DFT results

With LDA+SOC, we obtain for ZrB12 (space group Fm-3m, No. 225) a density of states within about 0.4 eV of the Fermi level of 0.101 states/eV per atom.